Computed values

At the r²SCAN level, crystalline SiGe (F-43m) containing 6.25 Cd_Si impurities per hundred Si sites (1.5×10²¹ cm⁻³) (ordered alloy, periodically repeated neutral dopants, lattice constants fixed at the undoped r2SCAN values, no SOC) (remark: the same calculation in HSE06 missed its lab check) shows a calculated bandgap shift upon doping, measured between the host-like band edges of -0.346 eV. At the TASK on r2SCAN geometries level, Si (Fd-3m) with Mg on 1.56% of the Si sites (7.7×10²⁰ cm⁻³) (periodic array of neutral dopants, at the undoped r2SCAN lattice, no spin-orbit coupling) (remark: not checked against measurements; its carriers are neither clearly free nor bound; the valence band edge is ill-defined) shows a calculated average energy above Ev of the dopant-induced gap band in the minority-spin channel of 0.29 eV, a calculated lowest energy of the in-gap impurity band in the minority-spin channel with respect to the valence band edge of 0.16 eV, a calculated upper edge of the minority-spin impurity band in the gap, measured from the valence band maximum of 0.50 eV, an occupied fraction of the minority-spin impurity band in the gap of 9 %, a proportion of the impurity-induced minority-spin gap states residing on magnesium of 5 % and a weight of the minority-spin in-gap impurity band on the neighbors of Mg of 36 %. According to r2SCAN+rVV10, a shorted capacitor of wurtzite Al0.67Sc0.33N (0001) on Pt(111) and under Nb-ended NbN(111) (8 cation planes thick, ordered alloy with zigzag chains of the rarer cation, fcc Pt and rock-salt NbN strained to fit the film, abrupt single-domain model, polarized toward the top interface, at the interface that the polarization points toward) (remark: not checked against measurements; the top electrode is strained by up to 5.0%) has an areal density of contacts between nitrogen in the film and niobium in the electrode of 7.2 per nm², a closest N(film)···Nb(electrode) contact of 2.48 Å, a mean separation of film N and electrode Nb atoms in contact across the interface of 2.52 Å, an areal density of contacts between aluminum in the film and niobium in the electrode of 21.7 per nm², a closest Al(film)···Nb(electrode) contact of 2.80 Å and a mean separation of film Al and electrode Nb atoms in contact across the interface of 2.87 Å. According to r2SCAN molecular dynamics, the recoil ejection of Pd from the surface of pristine Pd(100) (primary knock-on atom: outermost Pd with 8 Pd–Pd bonds to the surface, 5.426 eV along the outward normal, 1.21 nm² simulation cell, 0 K, one trajectory) has a spin moment inside the atomic spheres of the palladium at 16.84 fs of 0.14 μ_B, a spin moment inside the atomic spheres of the palladium at 35.42 fs of 0.16 μ_B, a spin moment inside the atomic spheres of the palladium at 52.36 fs of 0.22 μ_B, a spin moment inside the atomic spheres of the palladium at 75.34 fs of 0.23 μ_B, a spin moment inside the atomic spheres of the palladium at 102.78 fs of 0.21 μ_B and a spin moment inside the atomic spheres of the palladium at 130.54 fs of 0.19 μ_B. According to rev-vdW-DF2, the band of the O-H stretch of OH bonded to three Hf (one mode per cell) at the reacting site before the step O-H* + O-HfCl3* → (O)2HfCl2* + HCl (earlier: HfCl4 binds at O-H and loses Cl as HCl; one surface proton had also moved) on hydroxylated monoclinic HfO₂(001) slab carrying 7.6 bridging OH groups per square nanometer (simulation cell of 1.1 nm²) has an average interatomic distance in the bonds that stretch of 0.978 Å. According to r²SCAN, vacancy-mediated Sn diffusion in rhodium silicide (RhSi) [Pnma] (at a Si lattice site with a paired Si vacancy, cell axes ordered b < a < c) (remark: this method missed its lab check) has an activation energy of diffusion at a fixed vacancy concentration of 1.08 eV. At the vdW-DF2 level, NO adsorbed on θ-TaN(0001), with a full layer of NH in the places of the next N (coverage 1.12 per nm², intact) (remark: an idealized termination; a bond of the surface opens) shows a min d(N–N) (adsorbate–substrate) of 1.36 Å. At the RPBE on r2SCAN geometries level, the recoil ejection of Cu from the surface of initially bare Cu(111), then modified (added H: 1.5 per nm²) (kick along the outward normal to the Cu atom, which has 9 Cu-Cu and 1 Cu-H bonds to the surface and lies 0.96 Å below the highest atom, 0.66 nm² cell at 0 K) (remark: the same calculation in r2SCAN missed its lab check on differences between elements' cohesive energies) shows an energy cost of removing a neutral copper atom with all atomic positions fixed of 3.64 eV. At the HSE06 ΔSCF on r2SCAN+rVV10 geometries level, a C atom (in a molecule with no bond to the surface; bonded to 3 H and N; one of 4 alike) of intact adsorbed Hf(NEtMe)4 on β-Si3N4(0001) with 6.0 NH2 and 6.0 NH per nm² (coverage 0.67 per nm²) (remark: its lab check passed, but had no case like this) shows a C 1s binding energy (referenced to the vacuum level of the adsorbate-free surface, calibrated to one measured line) of 289.65 eV. At the RPBE//rev-vdW-DF2 level, the reaction N2H4* → 2 NH2* on Ru(10-15) precovered with 2.2 tmm per nm² (1.35 nm² cell, tmm: trimethylenemethane) (remark: the layer has a lower arrangement that the search missed; counts from the reactant's rearranged layer; the search may have missed a lower arrangement of the layer; any barrier to entering the layer is left out) shows an ETS relative to the gas-phase reactant of -0.49 eV. At the HSE06 level, interstitial O atom in the vicinity of the a-HfO₂/a-In₃GaZn₂O₈ interface (1.0 Å inside amorphous HfO₂ from interface 1, 2×Hf + 1×O + 1×Zn bonding in charge state +2, 1×Hf + 1×In + 1×Zn in charge state -2) (remark: one site in one model; this method missed its lab check) shows a one third of the trace of the 17O hyperfine tensor A, atom with the most spin, charge state -1 of -46.1 MHz. According to PBEsol on r2SCAN geometries, Ni migration by the vacancy mechanism in RhAl [Pm-3m] (on Rh's site, paired with a vacancy of Rh, rich limits set by the pure elements or spontaneous vacancies, ignoring other compounds) (remark: the same calculation in r2SCAN missed its lab check; an upper bound; diffusion in real samples may be far faster) has a Rh-rich activation energy for diffusion via equilibrium vacancies of 5.33 eV and an Al-rich activation energy for diffusion via equilibrium vacancies of 3.39 eV. At the r2SCAN on HSE06 geometries level, the Co_Hf defect in ordered Hf₀.₅Zr₀.₅O₂ [Pc] (polar orthorhombic phase, Hf and Zr in alternate (001) planes, charge -2, spin 3/2, about C1 symmetry, nucleus: Hf with 7 O at 2.04 to 2.30 Å, 3.71 Å from the atom with the most spin) (remark: hardly checked against measurements for such a metal; the isotropic part lacks core polarization) shows an isotropic hyperfine coupling constant of ¹⁷⁷Hf of 0.91 MHz and a dipolar ¹⁷⁷Hf hyperfine coupling constant T (A∥ = a_iso + 2T) of 0.13 MHz. At the r2SCAN on r2SCAN+rVV10 geometries level, a free-standing (100) film of 6 cation layers cut from polar orthorhombic (Pca21) Hf0.5Zr0.5O2 (polar axis c, Hf and Zr in alternate planes, 1×2 cell, bare, doped with 2 Ga for Hf and 1 O vacancy per 51 Å² cell, dopants in the second cation layer at the face with the lower vacuum level before doping) (remark: the same calculation in r2SCAN+rVV10 missed its lab check; the doped film is only metastable; the doped film is only metastable with the dopants in the middle) shows a Ga dopant segregation energy referenced to the mid-film position, negative for favorable segregation of -0.547 eV per Ga. According to harmonic transition-state theory on optB88-vdW//rev-vdW-DF2, dissociation of adsorbed HCl into adsorbed Cl and H on Si-terminated IrSi(011) (lattice axes ordered b < a < c) precovered with 10.2 P per nm² (A = 1.57 nm²) (remark: the same calculation in rev-vdW-DF2 missed its lab check on clean surfaces' barriers; the surface itself rearranges) has a decadic logarithm of the forward rate coefficient in s⁻¹ at 200 °C of 7.7, a decadic logarithm of the forward rate coefficient in s⁻¹ at 300 °C of 8.5, a decadic logarithm of the forward rate coefficient in s⁻¹ at 400 °C of 9.0 and a log10 of the fraction of gas-phase collisions with the surface that lead to reaction at 300 °C of -3.5. According to r²SCAN, diffusion of the pair of substitutional Ag and a vacancy on Si sites in bulk C11b MoSi2 (remark: not checked against measurements) has a migration energy of 0.91 eV. At the r²SCAN level, the Ptᵢ defect in boron carbide (B₄C) [Cm] (remark: the spin is unsure; a lower state may be missing) shows an unpaired electron count at charge +2 of 0.0, an unpaired electron count at charge +1 of 1, an unpaired electron count at charge 0 of 0.0, an unpaired electron count at charge -2 of 0.0 and a local magnetic moment on the Pt atom in charge state +1, within its PAW sphere of 0.27 μ_B. At the r²SCAN level, Pd on Al's site in Ti2AlN [P63/mmc] (remark: not checked against measurements) shows a defect formation energy of dissolved Pd, chemical potentials fixed by bulk Pd and bulk Al of 0.09 eV. According to PBE0-D3(BJ) on r2SCAN+rVV10 geometries, the reaction In-O + HBr → In-Br + H-O of one molecule with one In-O bond in a-InGaZnO₄ (one representative bond of length 2.19 Å between the attacked In (bound to 6 O) and the departing O (bound to 4 In, at 108°, 112° and 139° to the bond)) (remark: a learned potential made the glass) has a calculated Eg (Γ point, unreacted cell without the molecule) of 3.42 eV. According to r2SCAN on r2SCAN+rVV10 geometries, a C atom (in C5HF6O2; bonded to O and 2 C; one of 2 alike) of reacted hexafluoroacetylacetone (enol) (split into C5HF6O2 (on Zn) and H (on O)) on hydroxylated wurtzite ZnO(10-10), with 3.0 terminal OH, 3.0 bridging OH and 3.0 H2O per nm² (coverage 0.75 per nm²) (remark: other products may be lower) has a net Bader charge of the carbon atom in the ground state of 0.87 e. According to r2SCAN ΔSCF on r2SCAN+rVV10 geometries, a C atom (in a molecule with no bond to the surface; bonded to 3 H and Ga) of intact adsorbed GaMe on α-cristobalite SiO2(101) with 4.9 single silanols per nm² (coverage 0.61 per nm²) (remark: its lab check passed, but had no case like this; at best metastable, as a reacted form is lower) has a C 1s binding energy (referenced to the vacuum level of the adsorbate-free surface, calibrated to one measured line) of 288.60 eV. At the rev-vdW-DF2 level, the reaction Ti(CH3CH(CH3)O)* → TiO* + CH3CHCH3* on N/Ti-terminated TiN(100) (remark: this method puts whole depositions too far uphill) shows a ΔEr (each adsorbed species calculated separately) of -0.66 eV. According to r²SCAN, crystalline GaSb (F-43m) containing 6.25 Se_Sb impurities per hundred Sb sites (1.1×10²¹ cm⁻³) (ordered neutral dopants, lattice constants fixed at pristine r2SCAN+rVV10 values) (remark: not checked against measurements) has a change in the Fermi level's height above the CBM on including SOC (rigid bands of the undoped host filled with as many electrons) of -0.006 eV. According to r²SCAN, an O atom (bonded to 2 In and 1 Ga; 3.72 Å from the defect) at interstitial H (charge +1; as a hydroxyl; nearest metals Ga at 2.4 Å, In at 2.6 Å, In at 2.7 Å, In at 2.8 Å and In at 3.1 Å) in amorphous In-Ga oxide (In:Ga = 3:1) (remark: such values missed their lab check; a learned potential made the glass) has a nuclear quadrupole coupling constant C_Q of ¹⁷O of 4.86 MHz and a η (EFG) of 0.49.